Calculated properties

Compound  Space group  Case  Method  Remark  Result
detachment of the cod ligand from IrO(cod)* on Ir(100), with cod staying adsorbed  -  cod: 1,5-cyclooctadiene  harmonic transition-state theory on optB88-vdW//rev-vdW-DF2  the same calculation in rev-vdW-DF2 missed its lab check on barriers; further bonds break past the saddle  decadic logarithm of the forward rate coefficient in s⁻¹ at 200 °C -10.0; decadic logarithm of the forward rate coefficient in s⁻¹ at 300 °C -5.8; decadic logarithm of the forward rate coefficient in s⁻¹ at 400 °C -2.8; log10 of the reverse rate constant in s⁻¹ at 300 °C, per site at unit coverages -13.4
initially bare cubic TaN(100), after replacing 10.4 N per nm² by 2 O each  -  0.77 nm² cell  r2SCAN+rVV10  a rebuilt layer, which a real surface needn't reach; r2SCAN+rVV10's magnetism here may be an artefact; the slab may be too thin; the starting surface has a lower form  average Bader atomic charge before the modification, for lifted surface Ta bonded to 5 of the added O 1.90 e; mean q_Bader(Ta) after modification, lifted surface Ta bonded to 5 added O atoms 2.91 e
triclinic Ge4Se3S  P-1  Si_Se center, ordered alloy, Wyckoff site 2i with 3 Ge neighbors at an average distance of 2.57 Å, chemical potentials of the pure elements  DFT-HSE06  not checked against measurements  defect formation enthalpy with the Fermi energy at midgap 2.36 eV; ground-state defect charge for E_F − E_V = E_g/2 -2 e; formation energy at the VBM for charge state +4 1.73 eV; formation energy at the VBM for charge state +2 2.00 eV; formation energy at the VBM for charge state 0 2.64 eV; formation energy at the VBM for charge state -1 3.23 eV
GaP  -  Cr_Ga center, q = -1, S = 4/2, without phonon–carrier scattering, n_def = 1×10²⁰ cm⁻³  r2SCAN + T-matrix and Boltzmann transport  this method missed its lab check on dopants that give free carriers; the defect's scattering is probably a little low; leaves out scattering by the defect's spin or reorientation; rough, as its electronic state depends on the k-points  mean defect-induced phonon scattering rate at 0.5 THz 1.0 ns⁻¹; mean defect-induced phonon scattering rate at 1 THz 76 ns⁻¹; mean defect-induced phonon scattering rate at 1.5 THz 210 ns⁻¹; mean defect-induced phonon scattering rate at 2 THz 140 ns⁻¹; mean defect-induced phonon scattering rate at 3 THz 65 ns⁻¹
gaseous SiCl2(NCO)  -  name: dichloro(isocyanato)silicon  G0W0@ωB97X-D3(BJ)//ωB97X-D3(BJ)  not checked against measurements  IE of occupied level 19, numbered from the top with degenerate levels merged 34.6 eV
reaction AlH(N(CH3)3)* → AlH* + N(CH3)3* on Al-terminated D023-ZrAl3(110)  -  -  harmonic transition-state theory on RPBE//rev-vdW-DF2  -  decadic logarithm of the forward rate coefficient in s⁻¹ at 200 °C 8.2; decadic logarithm of the forward rate coefficient in s⁻¹ at 300 °C 9.1; decadic logarithm of the forward rate coefficient in s⁻¹ at 400 °C 9.8; log10 of the reverse rate constant in s⁻¹ at 300 °C, per site at unit coverages 8.1
wurtzite AlN  P63mc  P on Al's site, net spin 1 μB at charge +1 and 0 μB at charge 0, in a metastable form at charge 0  HISS  one charge is never the lowest (negative U); one vibration describes it poorly; such values missed their lab check  electron–phonon coupling strength (Huang–Rhys factor) in charge state +1, from the geometry of charge state 0 38; effective vibrational energy ħΩ of the charge +1 state along the +1/0 configuration coordinate 54 meV; electron–phonon coupling strength (Huang–Rhys factor) in charge state 0, from the geometry of charge state +1 53; effective vibrational energy ħΩ of the charge 0 state along the +1/0 configuration coordinate 45 meV; photoluminescence linewidth at 0 K for recombination of a valence-band hole with the defect in charge state 0 0.55 eV
Bi_Mo substitutional defect in amorphous MoN  -  avg. over sites  DFT-r2SCAN  a learned potential made the glass  Bader charge of Bi 0.83 e; V_Bader(Bi) 18.4 Å³; on-site magnetic moment of Bi 0 μB; shortest Bi–X distance (X = any atom) 2.33 angstrom
hexagonal MoP  P-6m2  Bi_Mo center, Δμ_i ≤ 0 and vacancy E_f ≥ 0 as the only bounds on the rich limits, no limits from other compounds  RPBE on r2SCAN geometries  not checked against measurements  Bi impurity formation energy in the Mo-rich limit, referenced to bulk Bi 5.76 eV; Bi impurity formation energy in the P-rich limit, referenced to bulk Bi 4.50 eV
hexagonal Co  P63/mmc  freestanding (0001) thin film (t = 2.38 nm), 12-atomic-layer-thick film  RPBE on rescaled PBEsol geometries  this method missed its lab check on elements' work functions  work function 4.73 eV
the product complex of the gas-phase protolysis Rh(acac)(cod) + HN(CH3)2 → Rh(N(CH3)2)(cod) + Hacac  -  singlet; Hacac: acetylacetone (enol), acac: acetylacetonate, cod: 1,5-cyclooctadiene  PW6B95-D3(BJ)//ωB97X-D3(BJ)  not checked against measurements  enthalpy relative to the separated reactants at 298 K 97.0 kJ mol⁻¹
gaseous MoH(CO)4  -  name: tetracarbonylhydridomolybdenum  binary-encounter-Bethe (BEB) theory on G0W0 levels//ωB97X-D3(BJ)  not checked against measurements  total ionization cross section at an incident electron energy of 8 eV 0.0342 Å²; total ionization cross section at an incident electron energy of 10 eV 0.830 Å²; total ionization cross section at an incident electron energy of 12 eV 1.75 Å²; total ionization cross section at an incident electron energy of 15 eV 3.14 Å²; total ionization cross section at an incident electron energy of 20 eV 6.65 Å²; total ionization cross section at an incident electron energy of 30 eV 12.3 Å²
Mg at the coherent interface of Ir(111) with Ru(0001)  -  substituting for Ir 3.3 Å from the interface plane, one solute atom per 0.77 nm², matched at 1:1 surface cells, rotated by 0°, Ru strained by 0.5% and 0.5%  DFT-r2SCAN  not checked against measurements; an idealized interface, with no sites tried inside the Ru  segregation energy from substitutional solution in bulk iridium (negative when the solute is bound) 0.04 eV
amorphous-phase Sc2O3  -  one Ar atom, most stable location in one simulation box, center-to-nearest-atom distance in undisturbed glass: 2.06 Å, shortest contact: Ar···O 2.53 Å  r2SCAN+rVV10  not checked against measurements; a learned potential made the glass; bonds of the glass change  E_sol (vs. free gas, < 0 if bound) 2.30 eV; ZPE correction to the solution energy 0.04 eV
adsorbate-free W (110) facet  -  I atom (in I3Ti; bonded to Ti, and to W of the surface) of reacted TiI4 (split into I3Ti (on W) and I (on W)), surface coverage 0.88 nm⁻²  r2SCAN ΔSCF on r2SCAN+rVV10 geometries  its lab check passed, but had no case like this; other products may be lower  I 3d5/2 binding energy (referenced to the Fermi level, calibrated to one measured line) 619.80 eV
α-cristobalite SiO2(101) with a single-silanol surface concentration of 4.9 × 10¹⁴ cm⁻²  -  reaction O-GaMe2* + AcOH → O-GaMe(OAc)* + CH4 (co-reactant's ligand exchange; following O-H* + GaMe3 → O-GaMe2* + CH4; the grafted Ga is bonded to one O and one OH of the surface), periodic cell with a 1.63 nm² cross section  HSE06-D3(BJ)//r2SCAN+rVV10  -  calculated pre-reaction bandgap of the thin slab with surface states included 6.05 eV; vacuum-referenced highest occupied level of the unreacted slab -7.37 eV; energy of the slab's lowest unoccupied state relative to the vacuum level before reaction -1.32 eV; calculated band gap of the thin slab at the transition state (surface states included) 6.76 eV; calculated thin-slab band gap including surface states after the reaction and removal of any gaseous product 7.13 eV; position of the slab's highest filled level on the vacuum scale following the reaction and release of any volatile product -8.16 eV
Si(100)-(2×1) with the dangling bond of each dimer atom saturated by H  -  band of the N-C stretch of CH2 bonded to C and N (mixed with the N-C stretch of CH3 bonded to N; one mode per cell) at the reacting site after the step Si-H* + Hf(NEtMe)4 → Si-NEtMe* + HfH(NEtMe)3, lateral cell size 1.2 nm²  DFT-PBEsol  not checked against measurements; the product may have lower forms; rough, from few k-points  I_IR per cell (in-plane, x + y) 160 km/mol
Ge(100)-(2×1), with one H on each dimer atom  -  etch step (*Ge)GeCl3 → *GeCl + GeCl2(g) (GeCl2 leaving; once the site has reacted with 2 HCl), 1.28 nm² cell  HSE06-D3(BJ)//r2SCAN+rVV10 with a ωB97M-V cluster correction  r2SCAN+rVV10 missed its lab check on desorption; may include the relief of strain in an etched pit  energy of reaction to form the isolated products 1.09 eV; energy required to desorb the volatile reaction product 0.58 eV
(EtCp)Rh(CO)2 + PH3 gas-phase protolysis to Rh(PH2)(CO)2 + EtCpH  -  EtCpH: 1-ethylcyclopentadiene  ωB97X-D3(BJ)  -  entropy of the singlet transition state relative to the separated reactants at 298 K and 1 bar -157.7 J/(mol K); ΔZPE‡ (singlet, relative to separated reactants) -2.7 kJ mol⁻¹
amorphous In-Ga-Zn-O (In:Ga:Zn = 2:3:1)  -  O atom (bonded to 2 In and 1 Ga at 1.85 to 2.14 Å), pristine structure from quench run 7  LAK on r2SCAN geometries  such values missed their lab check; a learned potential made the glass  C_Q(¹⁷O) 4.04 MHz
Sn on Ga's site with added H near the interface of amorphous SiO2 on β-Ga2O3(-201)  -  2.6 Å into β-Ga2O3 from interface 1  DFT-r2SCAN  one site in one model; a metastable level in HSE06; includes a wider rearrangement of the stack; its depth differs with its charge; the same calculation in HSE06 missed its lab check  (+1/0) defect level above E_V of β-Ga2O3 2.69 eV
first transition state in the aqueous oxidation of the Ge-Si bond of GeH(OH)2-SiH3 (a cluster model of SiGe) by H2O2 with F⁻  -  3 further explicit waters, etchant at 1 mol/L, its parts already together, multistep oxidation; at this point: Si-F forms  B3LYP-D4/C-PCM  -  internuclear distance of the scissile Ge–Si bond to the leaving group 2.395 angstrom; modulus of the imaginary frequency ω_i 63 cm⁻¹
H interstitial close to the Ge(111)/GeO2 interface  -  amorphous GeO2 layer, 5.8 Å away from interface 1, bonded to 1 oxygen atom(s) when the charge is +1 and 1 when it is -1  DFT-HSE06  one site in one model; one charge is only metastable; includes a wider rearrangement of the stack; the H stays a proton, with its electrons on the stack's own atoms; its depth differs with its charge; this method missed its lab check; includes rebonding  mass-weighted atomic displacement on charge capture or emission, ΔQ (+1/0) 21.2 amu^½ Å
rutile GeO2  P42/mnm  N on O's site next to a vacancy of O, charge 0, spin 1/2, about C2v symmetry, nucleus: O with 3 Ge at 1.87 to 1.93 Å, 3.99 Å from the atom with the most spin, mean of 4 alike  DD-PBE0 on HSE06 geometries  this charge is never the stable one  a_iso(¹⁷O) -23.3 MHz; anisotropic part b of the ¹⁷O hyperfine interaction (A∥ = a_iso + 2b) -1.95 MHz; electric quadrupole interaction constant eQV_zz/h of O-17 7.79 MHz; integrated spin magnetization in the atom's Voronoi volume 0.019 electrons
otherwise clean GaAs(110)  -  reaction H* + H* → H2(g) (recombinative desorption) at two top atoms that face each other across a trough (Ga-H and As-H), 1.35 nm² cell  ωB97M-V//r2SCAN+rVV10  r2SCAN+rVV10 missed its lab check on barriers  activation barrier 1.02 eV; reverse reaction barrier relative to the adsorbed product state 1.32 eV
O vacancy with added NH near the interface of SiO2 on Si(001) (model 2)  -  0.8 Å from interface 1 on the Si side  DFT-HSE06  one site in one model; not checked against measurements  passivation reaction energy (exothermic negative), exchanging atoms with N2 and H2 gas molecules, Fermi level at mid-gap of silicon -1.42 eV; passivation reaction energy (negative if exothermic) from NH3, releasing H2, Fermi level at mid-gap of Si -0.31 eV
reaction Hf(CH3O)(MeCp)2(NH2)* → Hf(MeCp)2(NH2)* + CH3O* on Hf/N-terminated HfN(100)  -  -  r2SCAN+rVV10//rev-vdW-DF2  this method puts whole depositions too far uphill  reaction energy with each species adsorbed separately 0.34 eV
SiH3–H bond-breaking step SiH4* → SiH3* + H* on Si-terminated CoSi2(111) with 6.3 CH2CHCH2 nm⁻² preadsorbed  -  simulation cell of 1.12 nm² in the surface plane  r2SCAN+rVV10//rev-vdW-DF2  not checked against measurements; the surface itself rearranges; the layer rearranges into a higher form than its reference, and a lower one may exist; the search may have missed a lower arrangement of the layer  reaction energy with each species adsorbed separately 0.27 eV
S_i in bcc Mo at the asymmetric Σ75 GB (3 -4 0)/(2 -11 10), 52.2°  -  site at rank 49 of 93 in descending stability according to a machine-learned interatomic potential, solute atoms per area 0.67 nm⁻²  PBEsol + Landauer transport  the same calculation in r2SCAN missed its lab check on pure metals' clean boundaries  solute-induced increase in specific grain boundary resistance 0.042 fΩ m²; Sharvin-corrected specific resistance 0.948 fΩ m²; average probability that an electron coming from the (3 -4 0) grain is reflected 53.9 %; average probability that an electron coming from the (2 -11 10) grain is reflected 53.2 %; ballistic Landauer conductance per unit area 0.5647 ×10¹⁵ S/m²
4-layer stack of BN in Ab Ca Ac Ca stacking  -  site letters run upward through the stack, cations lowercase and anions uppercase  rev-vdW-DF2  not checked against measurements; this method probably binds layers somewhat too strongly  layer-layer binding energy per vdW interface 21.06 meV Å⁻²
F-covered Rh(100) surface (atomic F adlayer)  -  simulation cell of 1.16 nm² in the surface plane  rev-vdW-DF2  -  WF at 0.9 per nm² 5.55 eV; Δq_Bader per adsorbate (mean, negative for electron gain) at 0.9 nm⁻² -0.61 e; WF at 2.6 per nm² 5.92 eV; Δq_Bader per adsorbate (mean, negative for electron gain) at 2.6 nm⁻² -0.59 e; WF at 5.2 per nm² 6.42 eV; Δq_Bader per adsorbate (mean, negative for electron gain) at 5.2 nm⁻² -0.58 e
Si2CN4  Aea2  Re on Si's site  DFT-HSE06  -  maximum stable charge state, q_max 2 e